Calculated properties

HSE06 predicts that Ta4AuC2As (P-6m2) has a density of states within about 0.4 eV of the Fermi energy of 0.292 states/eV per atom.